Relaxed structures from a DFT study of an As vacancy near the interface of Al2O3 on In-terminated InAs(001)

They can include metastable forms and reference structures, such as a clean host or a free molecule. Learned potentials proposed many of the starting structures, and made any amorphous part.

A periodic cell (Al124As79H4In96O208, charge +3), relaxed in HSE06:
511
Lattice="12.2171 12.2171 0 -12.2171 12.2171 0 -0.1269 -0.2775 28.9809" pbc="T T T"
In 3.296 5.452 0.006
O -2.08 10.006 0.012
In 3.301 17.68 -0.001
O -2.071 22.218 0.006
In -9.534 12.371 0.295
In 2.696 12.384 0.299
In -3.28 6.127 0.539
In -5.909 8.733 0.459
In 6.315 8.747 0.471
In -0.279 9.018 0.451
In -3.278 18.346 0.532
In -0.275 21.231 0.468
In -2.995 11.812 0.599
In 9.257 11.813 0.619
In -6.066 15.199 0.57
In 6.16 15.218 0.581
As 1.41 4.19 1.444
As 1.418 16.4 1.441
As 4.468 7.316 1.641
As 4.462 19.533 1.64
As 1.465 10.559 1.757
As -7.835 13.71 1.831
As 4.426 13.681 1.836
As 1.455 22.782 1.765
As -1.476 13.534 1.858
As 10.748 13.542 1.884
As -1.562 7.389 2.043
As -4.808 10.582 1.977
As 7.422 10.586 1.976
As -4.684 16.783 2.103
As 7.546 16.787 2.115
As -1.593 19.621 2.055
In 0.087 5.781 3.22
In 3.017 8.956 3.184
In 0.101 18.037 3.175
In 3.006 21.173 3.175
In 2.857 3.004 3.325
In -3.164 8.987 3.34
In -3.053 15.118 3.267
In 9.167 15.135 3.332
In 2.925 15.232 3.285
In -6.365 12.132 3.362
In 0.024 12.057 3.377
In 5.93 12.145 3.413
In -3.153 21.257 3.39
In 0.027 24.27 3.423
In 5.914 6.037 3.477
In 5.919 18.257 3.471
As 1.514 7.429 4.777
As -7.774 10.486 4.85
As 4.468 10.484 4.843
As -4.703 13.663 4.809
As -1.563 16.652 4.833
As 1.506 19.65 4.78
As -1.499 4.402 4.861
As 4.408 4.45 4.926
As -4.691 7.54 4.935
As 7.521 7.54 4.927
As -1.543 10.51 4.872
As -10.738 13.634 4.925
As 1.544 13.577 4.892
As 7.58 13.62 4.853
As 4.422 16.665 4.936
As -1.589 22.77 4.894
In -3.49 11.737 6.051
In 0.288 15.449 6.128
In -3.113 5.928 6.314
In -0.045 21.186 6.323
In -0.064 8.875 6.354
In -6.222 9.035 6.433
In 6.044 9.073 6.444
In -9.255 12.04 6.385
In 3.073 12.059 6.419
In 9.084 12.081 6.405
In -6.262 15.117 6.403
In 6.06 15.148 6.372
In -3.097 18.232 6.353
In -0.082 2.882 6.453
In 2.941 5.987 6.469
In 2.999 18.264 6.453
As 1.492 10.477 7.836
As -1.599 7.41 7.908
As 4.542 7.498 7.939
As -7.745 13.58 7.93
As 4.582 13.58 7.929
As -4.686 16.7 7.851
As 7.582 16.668 7.9
As -1.603 19.718 7.909
As 1.43 22.741 7.891
As 1.426 4.429 7.97
As -4.691 10.559 8.018
As 7.559 10.585 7.974
As 10.584 13.603 7.955
As 1.485 16.698 8.032
As 4.544 19.727 7.999
In -3.114 8.933 9.419
In -9.207 9.095 9.435
In 3.065 15.097 9.437
In -0.099 24.265 9.424
In -0.131 5.886 9.511
In 6.019 5.978 9.505
In 3.069 9.042 9.452
In -6.245 12.13 9.513
In 6.072 12.102 9.549
In -9.265 15.115 9.472
In 9.068 15.147 9.468
In -0.153 18.199 9.479
In 6.081 18.153 9.487
In -3.139 21.234 9.462
In 0.282 11.704 9.757
In -3.517 15.516 9.819
As 1.495 7.473 10.84
As 1.502 19.696 10.851
As 1.405 1.369 10.976
As -4.626 7.473 11.017
As -1.646 10.516 10.973
As -7.741 10.608 11.042
As 4.487 10.612 11.039
As 1.456 13.646 11
As -7.693 16.586 10.992
As 4.548 16.595 10.997
As -4.632 19.69 11.016
As -1.599 22.757 10.961
As -1.653 4.382 11.088
As -4.714 13.629 11.095
As 7.567 13.676 11.052
As -1.599 16.646 11.119
In 2.957 5.951 12.407
In 0.041 8.967 12.393
In 2.972 18.172 12.396
In 0.031 21.228 12.359
In -6.191 9.015 12.498
In 6.026 9.016 12.516
In -3.089 12.114 12.541
In 9.119 12.1 12.491
In -0.121 2.803 12.59
In -3.115 5.979 12.63
In -9.273 12.18 12.574
In 3 12.18 12.611
In -0.125 15.011 12.65
In -6.258 15.143 12.707
In 6.034 15.136 12.66
In -3.13 18.25 12.675
As -1.397 7.501 13.918
As 4.375 7.518 13.909
As -4.732 10.667 13.938
As 7.492 10.669 13.938
As -1.371 19.738 13.916
As 4.386 19.735 13.907
As 1.437 4.435 13.969
As 1.416 10.569 13.976
As 1.45 16.659 13.97
As 1.414 22.779 13.983
As -1.562 13.444 14.24
As 10.658 13.438 14.202
As -7.794 13.612 14.245
As 4.477 13.633 14.237
As -4.771 16.764 14.208
As 7.464 16.757 14.211
In -3.022 9.156 15.177
In 9.2 9.164 15.177
In -3.467 14.827 15.399
In 8.77 14.803 15.39
In 0.013 5.945 15.541
In -9.277 9.148 15.549
In 0.009 18.166 15.541
In 3.157 3.309 15.564
In 5.698 6.027 15.649
H -3.984 7.703 15.601
In 2.938 9.144 15.553
In 3.176 15.518 15.559
In 5.716 18.236 15.639
H -3.968 19.918 15.61
In -6.34 11.894 15.732
In 5.893 11.882 15.733
In -0.207 23.88 15.741
In -0.194 11.645 15.755
O 7.195 13.549 16.01
O -5.026 13.554 16.011
O -7.463 10.086 16.107
O 4.746 10.089 16.112
O -1.228 9.9 16.268
O -1.227 22.122 16.267
O 3.995 5.032 16.517
O 3.998 17.25 16.506
O -1.33 5.129 16.744
O -1.338 17.341 16.734
O -5.815 7.55 16.908
O 6.403 7.556 16.905
O 1.389 6.726 16.983
O 1.389 18.94 16.981
O 3.789 7.71 17.115
O 3.786 19.929 17.111
Al -7.037 8.766 17.208
Al 5.18 8.769 17.211
O -11.044 12.284 17.228
O 1.181 12.284 17.23
O -3.892 9.795 17.274
O 8.325 9.796 17.274
O 2.373 2.611 17.357
O 2.377 14.827 17.351
O -3.293 14.877 17.43
O 8.922 14.874 17.427
O 1.735 9.625 17.475
O 1.739 21.842 17.476
Al 3.027 6.124 17.611
O -2.483 7.713 17.589
Al -4.265 8.061 17.612
Al 7.955 8.062 17.607
Al 3.03 18.339 17.601
O -2.478 19.93 17.594
Al -2.425 18.154 17.748
O -0.769 1.771 17.787
O -4.062 5.322 17.819
Al -2.423 5.938 17.751
Al -4.962 13.572 17.784
Al 7.259 13.573 17.782
O -0.767 13.982 17.783
O -4.065 17.536 17.813
Al 0.913 1.675 17.948
Al -1.502 9.189 17.858
O -6.212 12.286 17.929
O 6.007 12.286 17.929
Al 0.916 13.893 17.944
Al -1.498 21.408 17.856
Al 1.314 8.075 18.136
Al 1.318 20.291 18.133
Al -10.368 11.141 18.39
Al 1.852 11.139 18.395
O -3.563 12.671 18.442
O 8.654 12.671 18.445
Al -3.55 10.95 18.539
Al 8.669 10.95 18.54
Al -4.013 3.771 18.58
O -6.502 9.624 18.601
O 5.717 9.625 18.603
Al -4.013 15.99 18.584
Al -2.238 13.963 18.715
Al 9.978 13.964 18.716
O -5.502 14.999 18.744
O 6.715 14.999 18.743
O -1.79 10.663 18.805
O 10.427 10.662 18.807
O -0.233 8.456 18.916
O -8.793 11.464 18.905
O 3.426 11.462 18.91
O -0.229 20.673 18.913
Al 2.919 3.134 18.981
O 2.603 4.873 18.96
Al -7.119 11.23 18.993
Al 5.101 11.232 18.994
Al 2.923 15.352 18.977
O 2.606 17.09 18.952
O 2.444 7.352 19.282
O -4.659 7.7 19.326
O 7.557 7.699 19.322
O 2.444 19.567 19.282
O -6.689 17.342 19.44
O 5.528 17.342 19.441
O -2.196 5.889 19.493
O -2.199 18.097 19.489
O 1.579 2.127 19.605
O 1.58 14.346 19.599
O -3.019 3.033 19.861
Al -5.844 6.505 19.92
Al 6.373 6.505 19.919
O -11.439 11.531 19.877
O 0.779 11.529 19.877
O -3.02 15.247 19.862
O -4.188 10.219 19.957
O 8.03 10.218 19.957
O -7.997 14.86 20.093
O 4.221 14.86 20.092
Al -6.428 15.756 20.06
Al 5.791 15.755 20.06
Al -5.655 9.161 20.203
Al 6.563 9.161 20.203
Al -1.031 11.512 20.159
Al 11.186 11.513 20.159
O 0.233 6.189 20.337
O -6.956 7.826 20.347
O 5.262 7.826 20.347
O -1.606 13.154 20.305
O 10.611 13.155 20.307
O 0.232 18.405 20.332
Al 1.935 5.687 20.431
Al 1.936 17.907 20.423
O -0.68 3.401 20.467
Al -1.083 5.047 20.546
Al 3.555 7.914 20.544
O -0.681 15.615 20.465
Al -1.082 17.263 20.544
Al 3.555 20.131 20.543
Al -0.589 7.825 20.573
Al -0.587 20.043 20.57
Al -3.15 6.619 20.848
O -6.682 10.787 20.759
O 5.537 10.788 20.76
Al -3.149 18.834 20.845
Al 0.81 2.795 21.049
O -2.33 8.167 20.96
Al 0.812 15.013 21.043
O -2.328 20.381 20.956
O -9.249 9.419 21.233
O 2.968 9.419 21.233
O -4.751 6.081 21.261
O -4.751 18.297 21.258
Al -2.129 2.396 21.364
Al -3.299 9.739 21.433
Al 8.919 9.738 21.433
Al -10.684 12.158 21.411
Al 1.533 12.158 21.413
Al -2.129 14.612 21.363
O 3.087 6.513 21.495
O -1.62 10.54 21.527
O 10.597 10.538 21.526
O 3.088 18.729 21.492
O 1.701 4.228 21.577
O -8.929 12.306 21.614
O 3.288 12.307 21.615
Al -7.994 13.864 21.646
Al 4.223 13.865 21.646
O -5.528 15.804 21.586
O 6.691 15.805 21.586
O 1.701 16.446 21.569
O -6.296 13.308 21.658
O 5.92 13.308 21.658
O -2.095 5.54 21.882
O -4.87 8.814 21.935
O 7.349 8.812 21.935
Al -8.14 10.657 21.92
Al 4.078 10.657 21.92
O -2.095 17.754 21.879
O 0.293 8.282 21.97
O 0.295 20.496 21.967
O 0.828 1.396 22.106
O 0.826 13.614 22.101
Al -5.626 11.745 22.241
Al 6.591 11.745 22.241
O -3.952 11.174 22.343
O 8.266 11.173 22.344
O -3.453 13.898 22.349
O 8.765 13.899 22.35
Al 1.654 9.339 22.511
O 0.84 10.935 22.457
Al 1.654 21.555 22.509
O 0.84 23.15 22.456
Al -5.147 14.396 22.61
Al 7.07 14.396 22.609
Al -5.132 5.152 22.728
Al -5.133 17.369 22.725
O -1.224 2.97 22.912
O -8.38 14.918 22.941
O 3.834 14.922 22.938
O -1.226 15.188 22.912
O 5.278 5.174 22.996
Al 4.03 6.411 22.958
O 5.279 17.393 22.995
Al 4.03 18.629 22.956
Al -0.799 10.769 23.095
Al -0.799 22.985 23.094
O -7.393 7.92 23.152
O 4.824 7.919 23.152
O -6.864 10.94 23.163
O 5.355 10.939 23.163
Al 1.494 16.798 23.35
Al 1.494 4.581 23.358
O 0.127 5.62 23.421
Al -5.685 8.159 23.382
Al 6.532 8.159 23.383
Al -3.241 12.422 23.437
Al 8.976 12.422 23.439
O 0.127 17.835 23.418
O -3.748 4.356 23.523
O -1.369 12.435 23.504
O 10.848 12.433 23.504
O -3.751 16.571 23.52
Al -0.151 1.696 23.642
Al -1.777 4.984 23.594
O -9.205 10.402 23.596
O 3.012 10.401 23.596
Al -0.151 13.914 23.639
Al -1.777 17.198 23.591
Al 0.016 7.44 23.796
O 1.783 8.237 23.844
O -5.064 12.806 23.789
O 7.152 12.806 23.787
Al 0.017 19.656 23.794
O 1.785 20.452 23.842
Al -7.422 15.956 23.913
Al 4.794 15.958 23.911
O 2.842 5.574 24.037
O -4.989 6.63 23.98
O 2.84 17.79 24.032
O -4.99 18.846 23.977
O -0.724 9.382 24.178
O -5.867 15.081 24.191
O 6.348 15.082 24.187
O -0.721 21.595 24.174
O 1.072 3.138 24.27
O -1.74 6.748 24.299
O 1.073 15.354 24.262
O -1.74 18.962 24.296
Al -7.954 11.316 24.441
Al 4.264 11.315 24.441
O -3.283 11.346 24.941
O 8.932 11.348 24.944
O -5.644 9.092 24.963
O 6.573 9.09 24.965
Al -3.876 3.639 25.122
Al 2.675 9.182 25.06
O -7.715 12.901 25.063
O 4.496 12.902 25.058
Al -3.883 15.853 25.118
Al 2.674 21.397 25.059
O 0.625 0.902 25.235
O 0.626 13.12 25.235
O -2.138 4.151 25.332
Al -5.724 13.507 25.333
Al 6.495 13.51 25.33
O -2.144 16.364 25.329
O 4.504 4.524 25.546
Al -4.723 10.474 25.531
Al 7.494 10.474 25.532
O 4.503 16.747 25.544
Al 3.414 5.959 25.713
O 0.373 7.528 25.692
Al 3.405 18.175 25.708
O 0.378 19.743 25.692
Al -4.884 6.416 25.768
O 3.577 7.757 25.763
O -8.003 10.16 25.776
O 4.214 10.16 25.776
Al -4.889 18.63 25.765
O 3.581 19.971 25.762
Al 1.317 2.456 25.867
Al -0.221 9.279 25.893
O -4.041 14.238 25.904
O 8.178 14.239 25.899
Al 1.32 14.676 25.86
Al -0.224 21.493 25.89
Al -1.742 6.907 26.028
O 1.442 10.156 26.007
Al -1.751 19.12 26.024
O 1.44 22.37 26.006
O -4.954 4.638 26.162
Al -7.004 8.443 26.159
Al 5.211 8.443 26.16
O -5.755 11.74 26.227
O 6.459 11.74 26.223
O -4.954 16.853 26.163
O -0.824 10.923 26.425
Al -11.535 11.78 26.403
Al 0.686 11.783 26.404
O -0.828 23.137 26.42
O 5.851 6.877 26.547
O -3.448 7.113 26.497
Al -2.506 11.185 26.528
Al 9.708 11.187 26.533
O -3.455 19.325 26.496
O -6.353 6.886 26.558
Al -8.109 13.607 26.629
Al 4.108 13.608 26.624
O -6.569 14.466 26.721
O 5.644 14.469 26.71
O -9.454 14.582 26.738
O 2.761 14.581 26.738
Al -6.545 16.267 26.761
Al -1.303 16.252 26.848
Al 5.672 16.267 26.758
Al -1.298 4.035 26.853
O -3.769 9.966 26.92
O 8.447 9.965 26.92
O -1.465 20.652 26.948
O 0.199 3.133 27.021
O -1.461 8.44 26.957
O 0.199 15.355 27.011
O -0.799 5.715 27.066
O 2.315 5.665 27.067
Al -7.1 10.984 27.099
Al 5.118 10.983 27.1
O -0.807 17.93 27.062
O 2.309 17.881 27.064
Al 0.771 6.604 27.165
Al 0.763 18.819 27.166
Al -3.484 14.013 27.601
Al 8.732 14.014 27.6
O -6.708 9.406 27.715
O 5.509 9.404 27.717
O -8.162 12.187 27.75
O 4.054 12.188 27.747
O -2.716 12.43 27.699
O 9.5 12.43 27.705
Al -3.106 20.784 27.749
Al -3.107 8.566 27.75
O -2.135 2.892 27.922
O -2.129 15.105 27.924
O -11.26 12.567 27.993
O 0.96 12.57 27.998
H -3.088 5.016 28.077
H -3.099 17.22 28.077
O -7.192 16.478 28.396
O 5.022 16.481 28.393
O 0.976 7.571 28.553
O 0.965 19.768 28.566
In -0.272 2.041 28.785
O 7.561 13.851 28.846
In -0.257 14.264 28.772
O -4.188 7.736 28.937
O -4.641 13.837 28.863
O -4.189 19.95 28.933

A periodic cell (Al124As79H4In96O208, charge +2, net moment 1 μB), relaxed in HSE06:
511
Lattice="12.2171 12.2171 0 -12.2171 12.2171 0 -0.1269 -0.2775 28.9809" pbc="T T T"
In 3.299 5.457 0.012
O -2.07 9.999 0.003
In 3.297 17.683 0.009
O -2.059 22.202 0.008
In -9.528 12.373 0.305
In 2.695 12.383 0.305
In -5.905 8.74 0.469
In 6.321 8.749 0.477
In -0.274 9.014 0.475
In -0.269 21.218 0.5
In -3.276 6.133 0.555
In -2.974 11.802 0.613
In 9.276 11.796 0.631
In -6.064 15.209 0.591
In 6.153 15.226 0.599
In -3.271 18.348 0.553
As 1.413 4.19 1.449
As 1.414 16.401 1.451
As 4.473 7.317 1.646
As 4.465 19.536 1.647
As 1.47 10.559 1.766
As -7.822 13.704 1.847
As 4.417 13.685 1.847
As 1.46 22.784 1.777
As -1.471 13.534 1.87
As 10.75 13.543 1.89
As -4.801 10.584 1.984
As 7.428 10.585 1.984
As -1.566 7.396 2.065
As -4.675 16.783 2.121
As 7.545 16.793 2.124
As -1.589 19.609 2.09
In 0.088 5.782 3.233
In 3.022 8.953 3.196
In 0.098 18.011 3.22
In 3.01 21.173 3.188
In 2.864 3.003 3.332
In -3.048 15.118 3.3
In 9.164 15.134 3.342
In 2.908 15.23 3.308
In -3.167 8.999 3.371
In -6.34 12.132 3.392
In 0.029 12.055 3.395
In 5.928 12.145 3.417
In -3.157 21.253 3.41
In 0.029 24.272 3.434
In 5.917 6.038 3.488
In 5.916 18.258 3.485
As 1.518 7.426 4.782
As 4.477 10.48 4.846
As -4.672 13.648 4.845
As 1.507 19.649 4.79
As -1.502 4.403 4.868
As 4.413 4.448 4.935
As -4.694 7.538 4.947
As 7.524 7.533 4.945
As -7.77 10.487 4.859
As -1.538 10.509 4.883
As -10.736 13.636 4.932
As 1.544 13.572 4.906
As 7.574 13.621 4.861
As -1.539 16.61 4.879
As 4.42 16.662 4.942
As -1.587 22.771 4.903
In -3.386 11.8 6.161
In -3.106 5.938 6.332
In 0.195 15.295 6.273
In -0.047 21.181 6.335
In -0.028 8.904 6.37
In -6.216 9.042 6.444
In -9.25 12.044 6.395
In 3.044 12.019 6.428
In 9.08 12.082 6.411
In -6.244 15.118 6.407
In 6.042 15.136 6.39
In -3.092 18.207 6.356
In -0.08 2.887 6.459
In 2.951 5.995 6.477
In 6.038 9.064 6.457
In 2.982 18.243 6.462
As -1.603 7.439 7.909
As 1.437 10.527 7.875
As -7.737 13.583 7.934
As 4.544 13.581 7.931
As -4.676 16.69 7.868
As 7.578 16.666 7.899
As -1.604 19.707 7.912
As 1.432 22.741 7.895
As 1.425 4.436 7.973
As 4.522 7.517 7.961
As -4.689 10.557 8.027
As 7.555 10.587 7.978
As 10.583 13.605 7.958
As 1.477 16.68 8.037
As 4.538 19.721 7.995
In -0.107 12.109 9.341
In -9.204 9.09 9.438
In 3.018 9.089 9.449
In -0.099 24.266 9.426
In 2.954 2.902 9.469
In -0.141 5.904 9.5
In 6.02 5.978 9.503
In -3.102 8.965 9.458
In -6.233 12.131 9.518
In 6.055 12.115 9.536
In 3.027 15.084 9.48
In 9.063 15.15 9.472
In -0.15 18.183 9.482
In 6.077 18.153 9.487
In -3.139 21.231 9.457
In -3.436 15.436 9.762
As 1.488 7.479 10.836
As -1.598 10.583 10.903
As 1.402 13.599 10.95
As 1.5 19.692 10.851
As 1.405 1.373 10.975
As -4.629 7.472 11.014
As -7.74 10.607 11.041
As 4.483 10.617 11.031
As 7.56 13.676 11.049
As -7.695 16.591 10.992
As 4.548 16.593 10.996
As -4.635 19.693 11.014
As -1.601 22.756 10.96
As -1.654 4.389 11.083
As -4.703 13.627 11.094
As -1.6 16.641 11.121
In 0.032 9.027 12.332
In 2.949 5.959 12.399
In 2.969 18.164 12.397
In 0.027 21.223 12.356
In -6.189 9.012 12.497
In 6.02 9.024 12.503
In -3.078 12.076 12.505
In 9.112 12.099 12.485
In -0.123 2.811 12.584
In -3.114 5.988 12.627
In -9.269 12.182 12.569
In 2.958 12.179 12.561
In -0.093 15 12.614
In -6.247 15.146 12.691
In 6.026 15.134 12.66
In -3.135 18.238 12.661
As -1.386 7.529 13.878
As 4.375 7.52 13.902
As -4.728 10.662 13.936
As 7.489 10.667 13.937
As -1.378 19.731 13.911
As 4.383 19.733 13.905
As 1.432 4.443 13.967
As 1.414 10.569 13.968
As 1.446 16.655 13.973
As 1.415 22.778 13.976
As -1.561 13.439 14.21
As 10.656 13.439 14.196
As -7.786 13.614 14.237
As 4.452 13.623 14.212
As -4.766 16.757 14.21
As 7.465 16.757 14.207
In -3.012 9.154 15.167
In 9.201 9.164 15.171
In -3.457 14.808 15.387
In 8.768 14.803 15.385
In 0.003 5.971 15.522
In -9.277 9.147 15.54
In 2.937 9.148 15.538
In 0.007 18.164 15.539
In 3.154 3.308 15.553
In 5.698 6.027 15.635
H -3.964 7.701 15.624
In 3.179 15.514 15.55
In 5.717 18.235 15.631
H -3.964 19.921 15.625
In -0.198 11.651 15.735
In -6.335 11.889 15.724
In 5.88 11.892 15.719
In -0.205 23.878 15.729
O -5.024 13.549 16.009
O 7.191 13.552 16.007
O -7.469 10.087 16.11
O 4.741 10.092 16.111
O -1.227 9.904 16.268
O -1.227 22.123 16.266
O 3.993 5.031 16.509
O 4.001 17.246 16.503
O -1.332 5.147 16.73
O -1.331 17.347 16.746
O -5.819 7.551 16.903
O 6.396 7.555 16.901
O 1.385 6.727 16.98
O 1.389 18.938 16.982
O 3.781 7.712 17.115
O 3.781 19.927 17.117
Al -7.041 8.765 17.207
Al 5.174 8.769 17.206
O -11.049 12.286 17.226
O 1.172 12.286 17.225
O -3.9 9.8 17.269
O 8.32 9.799 17.271
O 2.381 14.827 17.348
O 2.376 2.61 17.352
O -3.294 14.875 17.424
O 8.922 14.874 17.424
O 1.737 9.629 17.473
O 1.74 21.843 17.475
Al 3.024 6.122 17.597
O -2.48 7.72 17.6
Al -4.265 8.065 17.599
Al 7.953 8.063 17.597
Al 3.03 18.334 17.592
O -2.478 19.934 17.599
Al -2.421 5.945 17.75
O -0.766 1.783 17.793
O -4.059 5.323 17.821
Al -4.961 13.571 17.78
Al 7.256 13.572 17.777
O -0.764 13.997 17.789
O -4.061 17.54 17.82
Al -2.422 18.16 17.753
Al 0.915 1.677 17.943
Al -1.496 9.192 17.857
O -6.212 12.286 17.928
O 6.002 12.289 17.925
Al 0.918 13.896 17.939
Al -1.495 21.409 17.854
Al 1.321 8.077 18.132
Al 1.323 20.291 18.132
Al -10.37 11.143 18.386
Al 1.849 11.144 18.388
O -3.562 12.671 18.442
O 8.653 12.671 18.443
Al 8.668 10.95 18.536
Al -3.551 10.95 18.535
Al -4.01 3.771 18.577
O -6.51 9.623 18.602
O 5.708 9.625 18.601
Al -4.011 15.988 18.577
Al -2.238 13.965 18.713
Al 9.977 13.965 18.715
O -5.5 14.999 18.741
O 6.717 14.999 18.742
O -1.792 10.663 18.805
O 10.426 10.661 18.806
O -0.226 8.459 18.915
O -8.796 11.469 18.906
O 3.421 11.468 18.91
O -0.226 20.673 18.912
Al 2.923 3.135 18.975
O 2.605 4.874 18.954
Al -7.122 11.231 18.989
Al 5.096 11.234 18.988
Al 2.927 15.352 18.973
O 2.609 17.091 18.951
O 2.44 7.352 19.287
O -4.663 7.704 19.317
O 7.553 7.704 19.314
O 2.439 19.568 19.291
O -6.687 17.342 19.441
O 5.53 17.341 19.442
O -2.191 5.887 19.493
O -2.195 18.102 19.495
O 1.583 2.129 19.602
O 1.584 14.348 19.597
O -3.017 3.034 19.86
Al -5.84 6.505 19.915
Al 6.377 6.506 19.914
O -11.44 11.532 19.875
O 0.777 11.532 19.875
O -3.017 15.25 19.859
O -4.189 10.22 19.955
O 8.029 10.22 19.956
O -7.994 14.861 20.091
O 4.223 14.861 20.092
Al -6.424 15.755 20.058
Al 5.794 15.755 20.059
Al -5.655 9.16 20.197
Al 6.562 9.161 20.196
Al -1.033 11.513 20.157
Al 11.185 11.513 20.157
O 0.235 6.187 20.337
O 5.263 7.825 20.349
O -1.607 13.155 20.305
O 10.609 13.154 20.306
O 0.234 18.404 20.335
Al 1.939 5.691 20.426
O -6.954 7.824 20.35
Al 1.94 17.911 20.421
O -0.678 3.398 20.475
Al -1.08 5.045 20.546
Al 3.557 7.914 20.543
O -0.679 15.614 20.474
Al -1.08 17.262 20.546
Al 3.557 20.131 20.544
Al -0.586 7.825 20.569
Al -0.585 20.042 20.568
Al -3.145 6.615 20.849
O -6.682 10.79 20.758
O 5.536 10.791 20.757
Al -3.145 18.832 20.852
Al 0.817 2.796 21.046
O -2.328 8.164 20.959
Al 0.818 15.014 21.041
O -2.327 20.381 20.96
O -9.246 9.42 21.233
O 2.971 9.42 21.232
O -4.748 6.08 21.258
O -4.749 18.297 21.256
Al -2.128 2.395 21.364
Al -3.299 9.738 21.43
Al 8.918 9.738 21.431
Al -10.685 12.16 21.409
Al 1.532 12.16 21.409
Al -2.129 14.612 21.363
O 3.091 6.512 21.495
O -1.62 10.54 21.525
O 10.597 10.539 21.526
O 3.092 18.727 21.495
O 1.706 4.229 21.574
O -8.93 12.309 21.614
O 3.287 12.309 21.615
Al -7.993 13.866 21.644
Al 4.224 13.867 21.646
O -5.526 15.803 21.585
O 6.693 15.803 21.586
O 1.706 16.446 21.569
O -6.296 13.308 21.659
O 5.921 13.308 21.66
O -2.094 5.534 21.882
O -4.869 8.813 21.933
O 7.348 8.812 21.933
Al -8.14 10.659 21.918
Al 4.078 10.66 21.917
O -2.094 17.749 21.883
O 0.294 8.282 21.967
O 0.295 20.498 21.966
O 0.826 1.398 22.105
O 0.825 13.616 22.101
Al -5.626 11.744 22.238
Al 6.592 11.744 22.24
O -3.951 11.172 22.343
O 8.267 11.171 22.346
O -3.452 13.897 22.348
O 8.766 13.897 22.35
Al 1.656 9.339 22.508
O 0.841 10.935 22.455
Al 1.655 21.556 22.507
O 0.841 23.152 22.454
Al -5.146 14.395 22.61
Al 7.071 14.395 22.61
Al -5.129 5.151 22.725
Al -5.131 17.368 22.723
O -1.229 2.973 22.92
O -8.381 14.92 22.939
O 3.835 14.923 22.939
O -1.231 15.19 22.92
O 5.28 5.172 22.998
Al 4.032 6.41 22.959
O 5.282 17.391 22.997
Al 4.033 18.627 22.958
Al -0.798 10.768 23.092
Al -0.798 22.985 23.093
O -7.391 7.918 23.156
O 4.826 7.917 23.157
O -6.863 10.939 23.162
O 5.355 10.937 23.161
Al 1.5 4.58 23.356
O 0.131 5.618 23.419
Al -5.682 8.158 23.381
Al 6.534 8.159 23.381
Al -3.241 12.42 23.438
Al 8.976 12.42 23.441
Al 1.5 16.797 23.351
O 0.132 17.834 23.418
O -3.749 4.351 23.525
O -1.369 12.434 23.502
O 10.848 12.433 23.504
O -3.753 16.566 23.522
Al -0.151 1.697 23.644
Al -1.774 4.974 23.593
O -9.206 10.402 23.596
O 3.012 10.401 23.595
Al -0.152 13.915 23.641
Al -1.772 17.189 23.592
Al 0.019 7.438 23.795
O 1.785 8.236 23.84
O -5.063 12.803 23.789
O 7.153 12.803 23.789
Al 0.021 19.655 23.796
O 1.788 20.451 23.838
Al -7.422 15.954 23.914
Al 4.796 15.956 23.914
O 2.846 5.573 24.039
O -4.986 6.628 23.977
O 2.845 17.789 24.035
O -4.987 18.844 23.974
O -0.721 9.382 24.175
O -5.869 15.077 24.189
O 6.349 15.078 24.187
O -0.719 21.597 24.174
O 1.074 3.138 24.27
O -1.737 6.742 24.296
O 1.074 15.354 24.264
O -1.736 18.957 24.295
Al -7.953 11.312 24.441
Al 4.266 11.311 24.441
O -3.282 11.345 24.944
O 8.933 11.346 24.948
O -5.643 9.091 24.962
O 6.576 9.088 24.965
Al -3.877 3.635 25.125
Al 2.671 9.181 25.06
O -7.717 12.898 25.061
O 4.497 12.897 25.058
Al -3.881 15.851 25.122
Al 2.67 21.396 25.06
O 0.621 0.903 25.238
O 0.621 13.121 25.237
O -2.14 4.15 25.336
Al -5.724 13.504 25.332
Al 6.495 13.506 25.332
O -2.143 16.363 25.333
O 4.503 4.519 25.548
Al -4.722 10.472 25.531
Al 7.496 10.47 25.536
O 4.504 16.743 25.547
Al 3.42 5.959 25.717
O 0.381 7.529 25.689
Al 3.411 18.175 25.714
O 0.387 19.747 25.691
Al -4.888 6.41 25.765
O 3.573 7.758 25.765
O -8.002 10.157 25.776
O 4.216 10.156 25.777
Al -4.893 18.625 25.762
O 3.576 19.973 25.764
Al 1.316 2.457 25.869
Al -0.224 9.277 25.892
O -4.04 14.235 25.903
O 8.179 14.234 25.902
Al 1.318 14.675 25.863
Al -0.226 21.493 25.892
Al -1.748 6.9 26.024
O 1.44 10.157 26.004
Al -1.757 19.115 26.022
O 1.439 22.372 26.005
O -4.956 4.633 26.164
Al -7.006 8.443 26.157
Al 5.208 8.441 26.158
O -5.756 11.737 26.226
O 6.459 11.736 26.225
O -4.957 16.848 26.163
O -0.826 10.921 26.426
Al -11.535 11.782 26.409
Al 0.684 11.783 26.407
O -0.829 23.138 26.426
O -6.363 6.88 26.545
O 5.842 6.87 26.535
O -3.452 7.102 26.496
Al -2.508 11.181 26.535
Al 9.707 11.185 26.54
O -3.46 19.317 26.494
Al -8.11 13.602 26.629
Al 4.107 13.602 26.625
O -6.571 14.461 26.715
O 5.642 14.464 26.707
O -9.453 14.579 26.735
O 2.762 14.576 26.735
Al -6.547 16.259 26.764
Al 5.67 16.26 26.763
Al -1.298 4.034 26.857
O -1.469 8.436 26.941
O -3.771 9.961 26.92
O 8.447 9.96 26.925
Al -1.301 16.25 26.853
O -1.472 20.649 26.934
O 0.201 3.135 27.024
O 0.202 15.356 27.016
O -0.796 5.714 27.06
O 2.318 5.668 27.07
Al -7.099 10.98 27.101
Al 5.119 10.978 27.103
O -0.804 17.93 27.057
O 2.312 17.883 27.068
Al 0.772 6.605 27.163
Al 0.764 18.821 27.164
Al -3.486 14.012 27.604
Al 8.729 14.013 27.608
Al -3.106 8.561 27.748
O -6.706 9.402 27.716
O 5.512 9.398 27.716
O 4.054 12.183 27.748
O -2.727 12.423 27.706
O 9.486 12.423 27.716
O -8.162 12.184 27.751
Al -3.102 20.777 27.75
O -2.131 2.886 27.923
O -2.128 15.101 27.923
O -11.255 12.568 27.998
O 0.96 12.57 27.999
H -3.065 5.022 28.095
H -3.076 17.231 28.094
O -7.192 16.475 28.399
O 5.017 16.479 28.395
O 0.969 7.572 28.551
O 0.96 19.77 28.564
In -0.263 2.047 28.795
O 7.552 13.873 28.847
In -0.255 14.266 28.784
O -4.189 7.734 28.933
O -4.65 13.854 28.859
O -4.186 19.945 28.933
